First-principles data

formula & symmetry & measured & method & remark & computed band gap [eV] \\
\hline
ClCsI & I4/mmm & - & DFT-HSE06 & - & 3.10 \\
Ga$_2$KLiSb$_2$ & P3m1 & - & DFT-HSE06 & - & 0.76 \\
Cs2CaSnO4 & P21/m & - & DD-r2SCANH with spin-orbit coupling & - & 6.05 \\
BaThBr6 & Pmma & - & DFT-HSE06 & - & 4.00 \\
GaIBr2Cl2 & P2/c & - & DFT-HSE06 & - & 2.91 \\
LaNaS$_2$ & R-3m & - & DFT-HSE06 & - & 3.34 \\
BaNiPbSn$_3$ & Cmcm & - & DFT-PBE & - & 0.00 \\
HRbS & P2$_1$/m & - & DD-r2SCANH with spin-orbit coupling & - & 6.03 \\
Sn3SeS2 & P21/c & - & DFT-r2SCAN & - & 1.13 \\
MoNa$_2$O$_3$S & P2$_1$/m & - & DFT-HSE06 & - & 3.95 \\
AgS$_2$Sm & R-3m & - & DD-RSH-CAM & 4f levels left out & 3.09 \\
BF$_8$N & P-43m & - & optB86b-vdW & - & 3.66 \\
FHLi$_2$ & Pmc2$_1$ & - & DD-r2SCANH & - & 8.06 \\
BaAlSiH & P-3m1 & - & r2SCAN+D3 & - & 0.00 \\
FeB-type BMn & Pnma & band gap 0 eV (a metal, no gap) & DFT-r2SCAN & - & 0.00 \\
GeMgO$_6$Te & P312 & - & DFT-r2SCAN & - & 3.52 \\